Calculated properties

compound & case & functional & remark & result \\
\hline
ZrO2 (polar orthorhombic Pca2₁) doped with Er on 12.5% of the cation sublattice and charge-balanced by vacancies on 3.12% of O sites & zero pressure, one Zr28Er4O62 SQS & r2SCAN+rVV10 & a more distorted form of the stress-free polar phase is lower & mean Bader charge of Er 2.22 e; mean Bader charge of Zr 2.68 e; mean Bader charge of O -1.35 e \\
P21/c HfO2 with 6.25% of the cations replaced by Er, charge-balanced by O vacancies at 1.56% site concentration & lattice-matched to the polar phase's (001) plane under +2% biaxial strain, own minimum-energy orientation, cation disorder from a single Hf30Er2O63 SQS & r2SCAN+rVV10 & - & mean Bader charge of Er 2.21 e; mean Bader charge of Hf 2.72 e; mean Bader charge of O -1.36 e \\
antipolar orthorhombic Pbca HfO2 with an erbium cation fraction of 6.25% and a compensating oxygen-vacancy concentration of 1.56% of O sites & zero pressure, one Hf30Er2O63 SQS & r2SCAN+rVV10 & - & mean Bader charge of Er 2.22 e; mean Bader charge of Hf 2.73 e; mean Bader charge of O -1.37 e \\
tetragonal (P42/nmc) ZrO2 with Er on 18.8% of the cation sites and compensating vacancies on 4.69% of the O sites & stress-free, one quasi-random Zr26Er6O61 cell & r2SCAN+rVV10 & nearer to cubic than to tetragonal & mean Bader charge of Er 2.23 e; mean Bader charge of Zr 2.69 e; mean Bader charge of O -1.36 e \\